DFT results

Within LAK on r2SCAN geometries, an O atom (bonded to 1 In and 2 Ga; 3.49 Å from the defect) at interstitial H (charge -1; as a hydroxyl; nearest metals In at 2.6 Å, Zn at 2.6 Å, Ga at 2.7 Å, In at 2.7 Å and In at 2.7 Å) in InGaZnO4 (amorphous) (remark: such values missed their lab check; a learned potential made the glass; metals trap two of the electrons, and in HSE06 such forms are almost never as stable as charge +1) is found to have an oxygen-17 quadrupolar coupling C_Q of -3.87 MHz.